crystal; system; functional; remark; result
low-density a-InGaZnO4 (ρ = 4.75 g/cm³); O atom (bonded to 3 In and 1 Zn at 1.93 to 2.33 Å), melt-quench model no. 5, without defects; HSE06 on r2SCAN geometries; "such values missed their lab check; a learned potential made the glass"; C_Q(¹⁷O) 1.41 MHz
amorphous indium-zinc oxide (1:3 In:Zn); "O atom (bonded to 4 Zn; 3.51 Å from the defect) at an O vacancy (charge 0; the missing O was bonded to 1 In and 3 Zn; nearest metals Zn at 1.6 Å, Zn at 1.8 Å, In at 1.9 Å, Zn at 3.1 Å and Zn at 3.2 Å)"; r²SCAN; "such values missed their lab check; a learned potential made the glass; it may ionize in a larger cell"; "C_Q(¹⁷O) -3.25 MHz; electric field gradient asymmetry parameter 0.78"